{"compound": "rhombohedral BaRhCu2", "space_group": "#160", "system": "Rh_Cu× (site 2 of 2), vs. pure elements, 32 atoms/cell", "method": "HSE", "remark": "doubtful: it includes the strain energy of another functional's geometry", "ΔE_f [eV]": -0.19}
{"compound": "Zr4SnPN2", "space_group": "P-6m2", "system": "neutral Sn vacancy, 32-atom cell, from the pure elements", "method": "MACE-MPA-0 (machine-learned potential)", "ΔE_f [eV]": 2.03}
{"compound": "triclinic Sn6Sb2TeSe3", "space_group": "#2", "system": "v_Sn× (next to 3 Sb and 3 Se), vs. pure elements, 36 atoms/cell", "method": "LDA", "remark": "doubtful: it includes the strain energy of another functional's geometry", "ΔE_f [eV]": 0.82}
{"compound": "tetragonal Sr2In7Ge", "space_group": "#115", "system": "Sr_i×, vs. pure elements, 30 atoms/cell", "method": "r2SCAN+SOC", "remark": "doubtful: it includes the strain energy of another functional's geometry", "ΔE_f [eV]": 2.70}